* β-Si$_{3}$N$_{4}$(0001) surface terminated with 6.0 NH$_{2}$ and 6.0 NH per nm², band of the Hf-N stretch of NH2 bonded to Hf (the higher in wavenumber of 2 such; one mode per cell) at the reacting site after the step N-HfCl2(NH2)* + NH3 → N-HfCl(NH2)2* + HCl (earlier: HfCl4 binds at N-H and loses Cl as HCl, then NH3 replaces the grafted group's Cl with NH2, releasing HCl), 1.5 nm² cell: rev-vdW-DF2 (remark: such values missed their lab check in r2SCAN+rVV10; the product may have lower forms; less sure, as it couples to atoms that were held) harmonic frequency ω 536 cm-1
* Mn on the Mo site at the coincidence interface between tetragonal MoSi$_{2}$(110) and Ta-terminated TaN(0001) in the WC structure, one solute atom per 0.71 nm², matched at 4:9 surface cells, rotated by 0.1°, TaN strained by 2.8% and 2.5%: DFT-PBEsol (remark: the same calculation in r2SCAN missed its lab check; an idealized interface, with no sites tried inside the TaN; the conductor would break within itself first) Rice-Wang ΔW$_{sep}$ per solute, solute retained on the cleaved MoSi$_{2}$ surface (< 0 embrittling) -0.06 eV
* single Ta atom adsorbed on the Pt(111) surface at a biaxial tensile strain of 3%: DFT-PBEsol energy change when the adatom swaps with a surface atom -1.666 eV
* OCHCH$_{2}$CO(ads) → OCCH$_{2}$CO(ads) + H(ads) on the Ir(100) surface: rev-vdW-DF2 (remark: this method missed its lab check) E$_{TS}$ − E$_{IS}$, with the adsorbed reactant as initial state 0.33 eV
* Si$_{2}$H$_{6}$/Ru(0001) precovered with hfac at a density of 1.3 nm⁻², 1.59 nm² cell, hfac: hexafluoroacetylacetonate: optB88-vdW//rev-vdW-DF2 (remark: the same calculation in rev-vdW-DF2 missed its lab check on clean surfaces; an adsorbed state may be short-lived; only a state on top of the layer, and a chemisorbed one may have been missed; it may split as it lands) ΔE$_{ads}$ (negative for stable adsorption) -0.43 eV
* vacant O site in amorphous Sn–Zn oxide (Sn:Zn = 1:1): DFT-HSE06 (remark: a learned potential made the glass; probably too shallow; leaves out levels buried in the valence band; some of its traps are shallow in r2SCAN, and may ionise in a larger cell) σ of the occupied KS defect level over sites, charge 0 0.46 eV
* hydrogenated amorphous Si network (H$_{12}$Si$_{108}$) in which 10% of the atoms are H, reaction Si-H + CH3OH → Si-OCH3 + H2 of one molecule with one Si-H bond, mean over 3 typical bonds: r2SCAN on r2SCAN+rVV10 geometries (remark: barely checked against measurements; a learned potential made the glass; some cells of the glass have a lower form; probably about 0.2 eV too low, to judge by coupled cluster on molecules) reaction barrier measured from the free molecule and the empty glass 2.44 eV
* (Dy, F) co-doped rutile TiO$_{2}$ with 1 Dy replacing Ti and 1 F replacing O in 16 formula units, lowest arrangement found, stress-free, space group Cm, the ideal rutile cell's axes a ≤ b, single domain at 0 K and fixed strain: r2SCAN+rVV10 with PBEsol's Born charges and ε∞ (remark: this method missed its lab check; the rutile cell can't hold a distortion that may lower it; the cell is polar, so this may be a frozen ferroelectric's response; undoped rutile TiO2 comes out much too soft) lowest principal static dielectric constant 45.8, intermediate principal static dielectric constant 232, largest eigenvalue of the static dielectric tensor 238
* zircon-type hafnium orthosilicate, Y$_{Hf}$–H$_{i}$ center, charge 0, atom: Si with 4 O at 1.60 to 1.69 Å, 2.2 Å from the defect: r2SCAN ΔSCF (remark: such values missed their lab check; the frozen core may make Si's shifts 10 to 20% too large) Si 2p core-level shift relative to the perfect crystal 0.57 eV, initial-state component of the silicon 2p XPS chemical shift, referenced to the defect-free host 0.51 eV, core-hole screening component of the silicon 2p XPS chemical shift vs. the defect-free crystal 0.06 eV
* zinc-blende gallium(III) phosphide, Ga$_{i}$ center, net spin 0 μB at charge +1 and 1 μB at charge 0: DFT-r2SCAN (remark: one charge is never the lowest (negative U); other motions may carry the capture; one vibration describes it poorly; from an extrapolated curve; such barriers missed their lab check, and real ones can be far lower) Marcus hole-capture barrier, q = 0 0.31 eV
* elementary step CH$_{3}$N(CH)CH$_{3}$* → N(CH$_{3}$)$_{2}$* + CH* over Al/Cu-terminated CuAl$_{2}$(101) (θ phase): RPBE//rev-vdW-DF2 (remark: not checked against measurements) surface reaction energy ΔE, each adsorbate in its own cell -0.52 eV
* pristine ($\bar{1}$11) facet of m-ZrO$_{2}$, surface Zr atom (bonded to 6 O, and to Cl of the adsorbate; 1.3 Å below the adsorbate-free surface's top heavy atom; one of 4 alike) beside reacted SiMeCl3 (split into CH3Cl2Si (on O and Zr) and Cl (on Zr)), coverage 0.75 per nm²: r2SCAN ΔSCF on r2SCAN+rVV10 geometries (remark: its lab check passed, but had no case like this; its calibration, in a metal, may not carry over; other products may be lower; less sure for a transition metal in a compound) Zr 3d5/2 core ionization energy (relative to the vacuum level of the surface with no adsorbate, calibrated using one experimental peak) 186.81 eV
* tetragonal strontium titanium oxide [I4/mcm, #140], Mo$_{Ti}$ center, charge +2: DFT-r2SCAN O Bader charge averaged over 6 atoms located 1.9 Å from the center of the defect -1.23 e, Sr Bader charge averaged over 8 atoms located 3.4 Å from the center of the defect 1.64 e, Bader effective charge of an individual Ti atom at a distance of 4.0 Å from the defect center 2.30 e, O Bader charge averaged over 2 atoms located 4.3 Å from the center of the defect -1.29 e, Bader effective charge of an individual Ti atom at a distance of 5.5 Å from the defect center 2.30 e
* the aqueous cleavage of the Si-Ge bond of Si(GeH3)(OH)2-GeH3 (a cluster model of SiGe) by HF2⁻, 6 further explicit waters, etchant at 1 mol/L, associative path: ωB97M-V/SMD//B3LYP-D4 (remark: this method missed its lab check; ωB97M-V's barriers for Ge and SiGe are far above those from measured etch rates) effective activation Gibbs energy at 25 °C (maximum rise above the lowest preceding minimum, reactants included) 49.1 kJ mol⁻¹, common logarithm of the transition-state theory (TST) rate per bond per second in 1 molar etchant at 25 °C 4.2, common logarithm of the per-bond second-order rate constant k$_{2}$ in L mol⁻¹ s⁻¹ (Eyring theory, 25 °C, infinite dilution) 4.2
* cubic elemental silicon [Fd$\bar{3}$m, #227], Ni at an Si lattice site, negative Frank partial (vacancy type),, Burgers vector 1/3⟨111⟩, line along ⟨110⟩, fault plane (111), core structure: 5/7 ring, with every atom fourfold, one defect per 15.4 Å of line: DFT-r2SCAN (remark: not checked against measurements) 0/-1 charge-state transition energy at the dislocation core, referenced to the bulk valence band edge 0.49 eV, ε(+1/0) − E$_{VBM}$ in the bulk 0.09 eV, ε(0/-1) − E$_{VBM}$ in the bulk 0.42 eV
* gas-phase protolysis SiH(N(CH3)2)3 + HBr → SiHBr(N(CH3)2)2 + HN(CH3)2: transition-state theory with Eckart tunneling on PBE0-D3(BJ)//ωB97X-D3(BJ) (remark: the same calculation in ωB97M-V missed its lab check on rates; overstated, as the saddle lies below the reactants) log₁₀ of the second-order rate constant (cm³ molecule⁻¹ s⁻¹) in the infinite-pressure limit at 100 °C -11.1, log₁₀ of the second-order rate constant (cm³ molecule⁻¹ s⁻¹) in the infinite-pressure limit at 200 °C -11.7, log₁₀ of the second-order rate constant (cm³ molecule⁻¹ s⁻¹) in the infinite-pressure limit at 300 °C -12.1, log₁₀ of the second-order rate constant (cm³ molecule⁻¹ s⁻¹) in the infinite-pressure limit at 400 °C -12.3
* V_O–N complex near the a-HfO$_{2}$/a-InGaZn$_{4}$O$_{7}$ interface, 0.2 Å into the amorphous HfO2 from interface 1: TASK (remark: one site in one model; a metastable level in HSE06; includes a wider rearrangement of the stack; the same calculation in HSE06 missed its lab check) trap energy E$_{T}$ − E$_{V}$ for the +4/+3 transition, with respect to the a-InGaZn$_{4}$O$_{7}$ valence band 0.51 eV, trap energy E$_{T}$ − E$_{V}$ for the +3/+2 transition, with respect to the a-InGaZn$_{4}$O$_{7}$ valence band 0.84 eV
* a-In–Ga–Zn–O with cation ratio In:Ga:Zn = 10:1:1, O atom (bonded to 3 In; 3.67 Å from the defect) at an O vacancy holding one H (charge -1; as H on metal; the missing O was bonded to 4 In; nearest metals In at 2.0 Å, In at 2.5 Å, In at 2.5 Å, Ga at 2.7 Å and In at 3.2 Å): DFT-r2SCAN (remark: such values missed their lab check; a learned potential made the glass; it may ionize in a larger cell; metals trap two of the electrons, and in HSE06 such forms are almost never as stable as charge +1; includes a lasting rearrangement of the glass) nuclear quadrupole coupling constant C_Q of ¹⁷O 4.24 MHz, quadrupolar asymmetry 0.36
* reaction WCl6(g) + 2 SiCl4(g) + 7 H2(g) → WSi2(s) + 14 HCl(g): CCSD(T) with measured sublimation enthalpies and rev-vdW-DF2's formation energy of the solid enthalpy of reaction at 298 K 4.58 eV
* Cl substituting for Ir at the metastable form of the coincidence interface of IrAl(110) with O-terminated α-quartz SiO2(0001), one solute atom per 1.27 nm², matched at 10:6 surface cells, rotated by 0°, SiO2 strained by 1.4% and -0.6%: DFT-PBEsol (remark: the same calculation in r2SCAN missed its lab check; an idealized interface, with no sites tried inside the SiO2; the partner has distorted; the clean interface may be only metastable; the fracture surfaces are metastable; the conductor would break within itself first; the bare oxygen-rich face may have a lower form) Rice-Wang ΔW$_{sep}$ per solute, solute retained on the cleaved IrAl surface (< 0 embrittling) -1.73 eV
* Ru(tmm)(CO)3 adsorbed on Al-terminated RuAl(100) precovered with 5.0 C2H5 per nm², 1.61 nm² cell, tmm: trimethylenemethane: rev-vdW-DF2 (remark: this method missed its lab check on clean surfaces; it binds differently on the clean surface) E$_{ads}$ − E$_{ads}$(clean surface), positive if weaker 1.18 eV
* monoclinic indium gallium zinc oxide [P2/m, #10], N$_{O}$–Zn$_{Ga}$ center, with its cations ordered, on the O site with 2 Ga + 2 Zn neighbours at a mean 1.99 Å, net spin 2 μB at charge +2 and 1 μB at charge +1, in a metastable form at charge +2: DFT-r2SCAN (remark: one charge is never the lowest (negative U)) total mass-weighted distortion ΔQ (+2/+1) 4.49 amu^½ Å, maximum ionic displacement between the +2 and +1 charge states 0.40 Å
* gaseous WOCl2, name: dichlorooxotungsten: binary-encounter-Bethe (BEB) theory on G0W0 levels//ωB97X-D3(BJ) (remark: not checked against measurements; a ground state's spin is unsure) total electron-impact ionization cross section at 10 eV 0.0806 Å², total electron-impact ionization cross section at 12 eV 0.350 Å², total electron-impact ionization cross section at 15 eV 1.77 Å², total electron-impact ionization cross section at 20 eV 4.94 Å², total electron-impact ionization cross section at 30 eV 9.00 Å², total electron-impact ionization cross section at 50 eV 12.2 Å²
* rhombohedral LaAlO3 [R-3c], Hf on Al's site next to a vacancy of La, in its lowest form at each charge: DFT-HSE06 (remark: rough, as the host's stress is far from linear; the supercell may bias an open shell's anisotropy; not checked against measurements) change in charged-state formation energy at E$_{F}$ = VBM, q = -1, hydrostatic ΔV/V = -1.5% 271 meV, change in charged-state formation energy at E$_{F}$ = VBM, q = -1, hydrostatic ΔV/V = +1.5% -263 meV, change in defect formation energy at +2% biaxial strain in the (001) plane for charge state -1, with the Fermi level at the VBM -559 meV, ΔE$_{form}$ (-1% strain, uniaxial stress ∥ [100], q = -1, E$_{F}$ at VBM, most stable orientation) -68 meV